When the (31-3) surface plane of Cu7Au5 in C2/m is calculated with DFT-r2SCAN, the E_vac − E_F is 4.94 eV.
We ran DFT-r2SCAN on Ca4AuZn3 in Pmm2 and found that its average volume per atom is 25.9 Å³/atom.